Computed values

r²SCAN predicts that CsRb5BaBi4Zr4O18 (P3m1) has a mass density of 6.12 g cm⁻³, a decomposition energy (negative if stable) of 49 meV per atom and a crystal binding energy relative to isolated atoms of 5.09 eV atom⁻¹. r2SCAN+U predicts that Na6BaHf2Ti6O20 (R-3) has a magnetization M of 0.00 μB/atom. r²SCAN predicts that Ta3Si (Cmcm) has a formation enthalpy of -0.44 eV atom⁻¹. In experiments on Ta3Si (P42/n), the formation enthalpy is -0.399 eV/atom (298 K). r²SCAN predicts that LaPdNH2 (P4/mmm) has a formation enthalpy of -0.68 eV atom⁻¹. the study of adsorption in HSE06+D4 (starting from r2SCAN's structures) gives a (001) slab of Ti28Au12Si2C21 (P-1) an energy change on hydrogen adsorption using the HSE06 hybrid functional with Grimme's D4 dispersion of -0.45 eV, an energy change on chlorine adsorption using the HSE06 hybrid functional with Grimme's D4 dispersion of -1.25 eV and a HSE06-D4 adsorption energy of H relative to that of Cl of 0.80 eV. r2SCAN+rVV10 predicts that Zn3BeS4 (P-43m) has a formation enthalpy of -1.02 eV atom⁻¹. r²SCAN gives Sc3Co11B4 (P6/mmm) a B0 of 196 GPa. r²SCAN gives a (211) slab of Li4Ir7As6 (Im-3m) (remark: on (211), next to Ir) a r²SCAN barrier height Eb for dissociative chemisorption of gaseous CH4 of 0.41 eV, a kinetic barrier to dissociation of surface-bound CH4 with the r2SCAN meta-GGA of 0.59 eV and an energy of the CH4 dissociation transition state with the r2SCAN functional of 0.41 eV. r2SCAN+rVV10 predicts that HfIn14Sb15 (I-4) (remark: the magnetic order is undecided) has a magnetization M of 0.03 μB/atom. the study of doping limits (r2SCAN+rVV10, against HSE06's band edges) gives Mg3HgTe8 (R-3) a p-type doping limit relative to the valence band maximum of -0.15 eV and an n-type doping limit below the CBM of -0.07 eV. r²SCAN predicts that Ba3Ir2O9 (P6_3/mmc) has a maximum on-site magnetic moment of 0.97 Bohr magnetons and a μ0M of 0.00 T. r²SCAN predicts that Ba8Lu3HfTa4O24 (Pm-3m) has a formation enthalpy of -3.46 eV atom⁻¹. r2SCAN+rVV10 gives Bi5As11O23 (P1) a formation enthalpy of -1.30 eV atom⁻¹. DD-RSH-CAM with spin-orbit coupling gives AgInSi2O6 (C2/c) a theoretical energy gap of 5.70 eV. r²SCAN predicts that LaPd2 (P-62m) has a magnetization M of 0.00 μB/atom. r²SCAN gives Mn3Fe7Ge6 (P-62m) a magnetization M of 1.66 μB/atom. r²SCAN predicts that HfMnAs (Pnma) has an average volume per atom of 15.9 Å³ per atom. r²SCAN predicts that SrLa3Mn2Ta2O12 (P1) has a magnetization M of 0.45 μB/atom. r²SCAN predicts that orthorhombic LaYO3 (Pnma) has a formation enthalpy of -3.76 eV atom⁻¹. r2SCAN+rVV10 predicts that VTc2Ge (Fm-3m) has a B0 of 271 GPa. PBEsol gives Ta4RePt2 (I4/mmm) a modulus of rigidity (G) of 105 GPa and a Young's modulus of 276 GPa. HSE06 predicts that KCuSi4O9 (C2/m) has a theoretical lowest direct bandgap of 4.42 eV. r²SCAN gives Mn4Pt12B (Im-3m) an average volume per atom of 14.7 Å³ per atom. BEEF-vdW, on RPBE's structures gives a (001) slab of HfGeAs (P4/nmm) (slab: large) a H adsorption energy (BEEF-vdW) of -0.20 eV. r2SCAN+U ΔSCF, scaled to measurement predicts that Li2SrCaMgSiN4 (P2_1/m) has an estimated energy of the first Ce³⁺ 4f–5d absorption band of 1.15 eV. r²SCAN gives Mg32TeSe25S6 (P-6m2) a magnetization M of 0.00 μB/atom. r²SCAN gives MgNiGa2(BO3)4 (P-1) a magnetization M of 0.00 μB/atom. r²SCAN gives TlMo(PO4)3 (R-3) a theoretical energy gap of 2.06 eV. r2SCAN+rVV10 predicts that a (110) slab of FeNiGa6 (Pmn2_1) has a work function Φ of 4.34 eV. r²SCAN predicts that NiAl3Si2O10 (Pca2_1) has a modulus of rigidity (G) of 78 GPa and a Young's modulus of 202 GPa. HSE06 predicts that CaSn2Te3 (P-3m1) has a theoretical energy gap of 0.96 eV. r²SCAN predicts that a neutral missing N atom in Li5CoN3 (C2/m) has a vacancy-induced Δμ_tot of 0.99 Bohr magnetons.